Computed values

SrYAgSe3 [Cmcm] by r2SCAN+SOC => theoretical band-gap energy 1.68 eV
BeCu2SiS4 [I-42m, no. 121], biaxial ε∥ = +2%, (100) plane by DFT (LDA) => theoretical band-gap energy 1.36 eV
CdZn2S2Se [I-4m2], at 3 GPa by DFT-HSE06 => theoretical band-gap energy 2.59 eV
Na2Mg2PSb [P4mm, no. 99] by GW (G₀W₀@r2SCAN) => theoretical band-gap energy 1.87 eV
CdAlInO4 [Imma, no. 74] by DFT-HSE06 => theoretical band-gap energy 3.09 eV
Li2ClBr [P-4m2, no. 115], pressure: 2 GPa by DD-r2SCANH => theoretical band-gap energy 8.56 eV
Li2Tl2STe3 [C2, no. 5], biaxial ε∥ = -1%, (001) plane by DD-r2SCANH+SOC => theoretical band-gap energy 1.39 eV
Y2Sc2Sn2N [I4/mmm, no. 139] by r2SCAN+SOC => theoretical band-gap energy 0.00 eV
caesium hexachloroniobate(V) [R-3m, no. 166] by DFT-HSE06 => theoretical band-gap energy 3.34 eV
Ti5Ga [Cmmm, no. 65], ε_[001] = +3%, uniaxial by HISS => theoretical band-gap energy 0.00 eV
ScRhPt2 [P4/mmm] by TPSS => theoretical band-gap energy 0.00 eV
AuCu2SbS4 [I-42m, no. 121], ε_[001] = -1%, uniaxial by DFT-HSE06 (remark: doubtful) => theoretical band-gap energy 0.52 eV